[r2SCAN] tantalum vanadium boride (TaV3B4) in Cm, monoclinic: volumetric mass density = 8.127 g/cm^3, mean distance to the closest neighbouring atom = 2.035 Å, lattice constant a = 6.222 Å, unit-cell parameter b = 6.027 Å, lattice parameter c = 4.393 Å, lattice parameter β (conventional cell) = 110.7 degrees
[PBEsol+SOC] Cu2NiO3 in Pmmn, (010) surface, 18.7 Å film (remark: not the ground state): surface formation energy = 1.00 J/m2
[mBEEF] ScPd2In2 intermetallic in P-3m1, trigonal, neutral Sc on the In site, pure-element reservoirs, 30-atom supercell (remark: doubtful: it includes the strain energy of another functional's geometry): defect formation energy = -0.19 eV
[HSE12] Ba2Zn4AlSn3 in P-4m2: D(E) averaged from about 0.4 eV below to about 0.4 eV above EF = 0.233 states/eV per atom
[HSE06] Pb2Sn2Se3Te in Amm2: calculated band-gap energy = 0.52 eV
[LDA] Al4 As1 In1 Sb4 in R3m, rhombohedral, neutral Al on the As site, 70-atom simulation cell (remark: doubtful: the moment doesn't fit the electron count, so bands are partly filled on this k-mesh): net μ_spin per cell = 0.816 μ_B, largest atomic spin magnetic moment = 0.188 μ_B
[PBEsol] Cu2InSn in Pmmn, (001) surface, 14.3 Å film: D(E) averaged from about 0.2 eV below to about 0.2 eV above EF = 0.380 states/eV per atom
[PBEsol+DMFT] BaNiGa2 in P21/m: calculated band-gap energy = 0.00 eV
[PBEsol] Al4 As1 P3 in Pmm2, orthorhombic, Pb on the Al site (next to 4 P), 1 out of 16 (remark: doubtful: the moment doesn't fit the electron count, so bands are partly filled on this k-mesh): net μ_spin per cell = 0.888 μ_B, largest atomic spin magnetic moment = 0.100 μ_B
[r2SCAN] BaCoO3 in Cmcm, (100) surface, 5.7 Å film: ionisation energy = 3.68 eV
[r2SCAN] W2Mo8Cr intermetallic in C2/m, monoclinic, (100) slab, d_slab = 22.9 Å: mean distance to the closest neighbouring atom = 2.657 Å, film thickness measured between the outermost atomic centers = 21.95 Å, min. internuclear distance = 2.570 Å
[LDA] ZrTi2Mn intermetallic in P4/mmm, tetragonal, (110) slab, d_slab = 6.4 Å: work function φ = 4.29 eV
[PBEsol] Sc4Sn2S7N in Fmm2, close pair (remark: doubtful: the reference from which the result counts may be unsound): pair interaction energy E_int (negative values indicate attraction) = 1.599 eV
[HSE06] lead cadmium zinc selenide (PbCdZn2Se4) in I-4, tetragonal: formation energy = -0.68 eV atom⁻¹
[HSE12s] disodium chromate (Na2CrO4) in I-42m, tetragonal, (100) slab, d_slab = 13.8 Å: EA = 3.54 eV
[PBEsol+DMFT] tetragonal CrB in I41/amd, (100) surface, 5.8 Å film: largest paramagnetic-state d-shell local moment at long times = 2.145 μ_B, largest instantaneous d-shell moment m_inst = 2.835 μ_B
[BEEF-vdW] W2Co4NiPt intermetallic in Cmmm, orthorhombic (remark: doubtful: it includes the strain energy of another functional's geometry): mixing energy relative to WCo2Pt and WCo2Ni in the P4/mmm structure = -2.659 meV/atom
[MGGAC] scandium iron arsenide (ScFe4As2) in P4_2/mnm, tetragonal, (100) slab, d_slab = 6.9 Å: net magnetization = 1.45 μB/atom
[SevenNet-l3i5 (machine-learned potential)] Be12Au intermetallic in I4/mmm, tetragonal, Ag on the Au site, 1 out of 4: substitutional energy = 0.39 eV
[EAM (force field)] Co3NiCu3 intermetallic in R3m, rhombohedral: compression modulus = 146 GPa
[BLYP] fergusonite yttrium orthoniobate, Cd on the Nb site, 1 out of 4 (remark: doubtful: it includes the strain energy of another functional's geometry): substitutional energy = 10.93 eV
[r2SCAN] Ag4Al5 in P-1, (100) surface, 12.1 Å film: work function φ = 4.21 eV
[optB88-vdW] Pt4Cu3Sn intermetallic in I4/mmm, tetragonal, (100) slab, d_slab = 10.0 Å: work function φ = 5.12 eV
[TM] Pt12AgZn3 intermetallic in P4/mmm, tetragonal: D(E) averaged from about 0.4 eV below to about 0.4 eV above EF = 0.779 states/eV per atom